r2SCAN+U shifted to the HSE06 gap run on PbU3O8 (lead uranium oxide) [No. 2] finished: principal refractive index at 589 nm (axis nearly normal to the ab plane) = 2.56, refractive index at 589 nm for light polarized at 16° to a = 2.64, n (λ = 589 nm, E at 16° to b) = 2.97
r2SCAN+rVV10 shifted to the HSE06 gap run on Rb4SmTm3Se8 (rubidium samarium thulium selenide) [No. 166] finished: n(E ⊥ c) at 589 nm = 2.46, refractive index along the c axis at 589 nm = 2.31
r2SCAN+rVV10 shifted to the HSE06 gap run on RaPb4S5 (radium lead sulfide) [No. 71] finished: a-axis refractive index at 589 nm = 3.89, refractive index n along [010] at λ = 589 nm = 3.99, refractive index along the c axis at 589 nm = 3.72
r2SCAN+U shifted to the HSE06 gap run on Ca2Fe3O8 (calcium iron oxide) [No. 2] finished: n (λ = 589 nm, E at 51° to b) = 2.10, refractive index at 589 nm at 46° to the c axis = 2.60, refractive index at 589 nm for light polarized at 38° to a = 2.99
r2SCAN+rVV10 shifted to the HSE06 gap run on TlTcCl4 (thallium technetium chloride) [No. 2] finished: refractive index at 589 nm nearly normal to the bc plane = 2.25, refractive index at 589 nm at 18° to the c axis = 2.49, n (λ = 589 nm, E at 44° to b) = 2.53
r2SCAN+rVV10 shifted to the HSE06 gap run on C12H14O7 [No. 4] finished: refractive index at 589 nm for light polarized at 30° to a = 1.60, refractive index n along [010] at λ = 589 nm = 1.62, refractive index at 589 nm at 30° to the c axis = 1.68
r2SCAN shifted to the HSE06 gap run on CuZn2AsO6 [C2/c] finished: refractive index at 589 nm for light polarized at 33° to a = 2.14, refractive index at 589 nm at 30° to the c axis = 2.53, refractive index n along [010] at λ = 589 nm = 2.76
r2SCAN shifted to the HSE06 gap run on Y3Mg2VS8 (yttrium magnesium vanadium sulfide) [No. 166] finished: n(E ⊥ c) at 589 nm = 2.35, refractive index along the c axis at 589 nm = 2.42
r2SCAN shifted to the HSE06 gap run on CsKF3 (cesium potassium fluoride) [No. 11] finished: refractive index n along [010] at λ = 589 nm = 1.43, refractive index at 589 nm for light polarized at 47° to a = 1.45, refractive index at 589 nm at 38° to the c axis = 1.82
r2SCAN+U shifted to the HSE06 gap run on K2NaVOF5 [No. 107] finished: n(E ⊥ c) at 589 nm = 1.48, refractive index along the c axis at 589 nm = 1.65
r2SCAN+rVV10 shifted to the HSE06 gap run on C10H18Cl2O2 [No. 4] finished: refractive index n along [010] at λ = 589 nm = 1.62, refractive index at 589 nm for light polarized at 42° to a = 1.63, refractive index at 589 nm at 45° to the c axis = 1.66
r2SCAN shifted to the HSE06 gap run on SbO2F [C2/c] finished: refractive index at 589 nm nearly normal to the bc plane = 1.76, refractive index n along [010] at λ = 589 nm = 1.93, refractive index at 589 nm at 8° to the c axis = 2.02
r2SCAN shifted to the HSE06 gap+SOC run on KPbB5O9 [No. 14] finished: refractive index n along [010] at λ = 589 nm = 1.69, refractive index at 589 nm at 29° to the c axis = 1.70, refractive index at 589 nm for light polarized at 33° to a = 1.73
r2SCAN shifted to the HSE06 gap run on Li3GaH6 (lithium gallium hydride) [No. 14] finished: refractive index n along [010] at λ = 589 nm = 2.07, a-axis refractive index at 589 nm = 2.09, n(589 nm, E ⊥ ab) = 2.12
r2SCAN shifted to the HSE06 gap run on NaPtIrO4 (sodium platinum iridium oxide) [No. 74] finished: a-axis refractive index at 589 nm = 2.77, refractive index n along [010] at λ = 589 nm = 2.77, refractive index along the c axis at 589 nm = 2.99
r2SCAN+rVV10 shifted to the HSE06 gap run on RbY2AgSe4 (rubidium yttrium silver selenide) [No. 63] finished: a-axis refractive index at 589 nm = 2.72, refractive index n along [010] at λ = 589 nm = 2.62, refractive index along the c axis at 589 nm = 2.71
r2SCAN+rVV10 shifted to the HSE06 gap run on C12H10Br2 [No. 15] finished: refractive index n along [010] at λ = 589 nm = 1.74, refractive index at 589 nm at 13° to the c axis = 2.04, refractive index at 589 nm for light polarized at 18° to a = 2.19
r2SCAN shifted to the HSE06 gap run on Ca3ScRhO6 (calcium scandium rhodium oxide) [No. 167] finished: n(E ⊥ c) at 589 nm = 2.06, refractive index along the c axis at 589 nm = 2.23
r2SCAN shifted to the HSE06 gap+SOC run on Bi2MgHfO6 (bismuth magnesium hafnium oxide) [No. 146] finished: n(E ⊥ c) at 589 nm = 2.42, refractive index along the c axis at 589 nm = 2.35
r2SCAN shifted to the HSE06 gap run on K2Ag4S3 (potassium silver sulfide) [No. 12] finished: n(589 nm) for E ⊥ bc = 2.62, refractive index n along [010] at λ = 589 nm = 2.64, refractive index along the c axis at 589 nm = 2.89
r2SCAN+rVV10 shifted to the HSE06 gap run on Ti(HPO4)2·H2O [No. 14] finished: n(589 nm, E ⊥ ab) = 1.74, a-axis refractive index at 589 nm = 1.79, refractive index n along [010] at λ = 589 nm = 1.80
r2SCAN+rVV10 shifted to the HSE06 gap run on TlNbCl6 (thallium niobium chloride) [No. 15] finished: refractive index n along [010] at λ = 589 nm = 2.32, refractive index at 589 nm at 23° to the c axis = 2.36, refractive index at 589 nm for light polarized at 12° to a = 2.41
r2SCAN shifted to the HSE06 gap run on Ag2V2O7 (silver vanadium oxide) [No. 12] finished: refractive index n along [010] at λ = 589 nm = 4.22, refractive index at 589 nm for light polarized at 25° to a = 2.31, refractive index at 589 nm at 45° to the c axis = 4.67
r2SCAN+rVV10 shifted to the HSE06 gap run on CNS2F5 [No. 2] finished: refractive index at 589 nm for light polarized at 32° to a = 1.48, refractive index at 589 nm at 28° to the c axis = 1.51, n (λ = 589 nm, E at 36° to b) = 2.09
r2SCAN shifted to the HSE06 gap run on SrCoN3 (strontium cobalt nitride) [No. 12] finished: refractive index n along [010] at λ = 589 nm = 1.99, refractive index at 589 nm for light polarized at 10° to a = 3.28, refractive index at 589 nm at 24° to the c axis = 3.82
r2SCAN+rVV10 shifted to the HSE06 gap run on Tl2YInBr6 (thallium yttrium indium bromide) [No. 146] finished: n(E ⊥ c) at 589 nm = 2.18, refractive index along the c axis at 589 nm = 2.11
r2SCAN shifted to the HSE06 gap run on Cs2FeCuH6 (cesium iron copper hydride) [No. 164] finished: n(E ⊥ c) at 589 nm = 1.89, refractive index along the c axis at 589 nm = 2.51
r2SCAN+U shifted to the HSE06 gap run on ZnCr2O6 (zinc chromium oxide) [No. 12] finished: refractive index at 589 nm at 3° to the c axis = 2.28, refractive index n along [010] at λ = 589 nm = 2.43, refractive index at 589 nm nearly normal to the bc plane = 2.50
r2SCAN shifted to the HSE06 gap run on Cs2KPu3O12 (cesium potassium plutonium oxide) [No. 166] finished: n(E ⊥ c) at 589 nm = 2.43, refractive index along the c axis at 589 nm = 2.08
r2SCAN+rVV10 shifted to the HSE06 gap run on Sn3S4 (tin sulfide) [No. 12] finished: refractive index at 589 nm at 29° to the c axis = 3.32, refractive index n along [010] at λ = 589 nm = 3.68, refractive index at 589 nm for light polarized at 47° to a = 4.55
r2SCAN+rVV10 shifted to the HSE06 gap run on Na8Bi2Se (sodium bismuth selenide) [No. 71] finished: a-axis refractive index at 589 nm = 3.41, refractive index n along [010] at λ = 589 nm = 3.55, refractive index along the c axis at 589 nm = 3.27
r2SCAN+rVV10 shifted to the HSE06 gap run on ordered ZnTe0.8Se0.2 [No. 156] finished: n(E ⊥ c) at 589 nm = 2.87, refractive index along the c axis at 589 nm = 2.93